At the HISS+SOC level, the (010) face of TiY₅N₆ (space group C2/m) (thickness t = 10.1 Å) shows a density of states within about 0.2 eV of the Fermi energy of 0.229 states/eV per atom.
At the LDA level, the (10-10) surface of BaPt3 (space group R-3m) (5.2 Å film) shows a density of states within about 0.2 eV of the Fermi energy of 0.879 states/eV per atom.
At the optB88-vdW level, the (110) face of CrNbN (space group P4/nmm) (thickness t = 6.4 Å) shows a density of states within about 0.2 eV of the Fermi energy of 0.610 states/eV per atom.
According to HSEsol, the (101̄0) face of AlHf₂N MAX phase (space group P6₃/mmc) (thickness t = 13.7 Å) has a density of states within about 0.2 eV of the Fermi energy of 0.448 states/eV per atom.
At the r²SCAN+rVV10 level, the (112̄0) face of AgPdLaMg (space group R3m) (thickness t = 4.6 Å) shows a density of states within about 0.2 eV of the Fermi energy of 0.456 states/eV per atom.
At the r2SCAN level, ScYSb₂ (space group Pmmn) shows a density of states within about 0.2 eV of the Fermi energy of 0.115 states/eV per atom.
At the PBEsol level, the (010) face of NiPd₅GeSi₂ (space group Amm2) (thickness t = 5.6 Å) shows a density of states within about 0.2 eV of the Fermi energy of 0.331 states/eV per atom.
According to r2SCAN, the (110) face of Cu₈Rh (space group I4/mmm) (thickness t = 5.4 Å) has a density of states within about 0.2 eV of the Fermi energy of 0.410 states/eV per atom.
According to PBEsol, the (100) face of In₃TiZr₄ (space group I4/mmm) (thickness t = 4.3 Å) has a density of states within about 0.2 eV of the Fermi energy of 1.312 states/eV per atom.
According to r2SCAN, the (100) face of Ni₂HfSi₂ (space group I4/mmm) (thickness t = 5.6 Å) has a density of states within about 0.2 eV of the Fermi energy of 0.693 states/eV per atom.
At the vdW-DF level, Sc3HfCu2 (space group P4/mmm) shows a density of states within about 0.2 eV of the Fermi energy of 0.935 states/eV per atom.
According to vdW-DF-C09, the (110) face of NiMoNb₂ (space group P4/mmm) (thickness t = 9.1 Å) (remark: doubtful) has a density of states within about 0.2 eV of the Fermi energy of 0.904 states/eV per atom.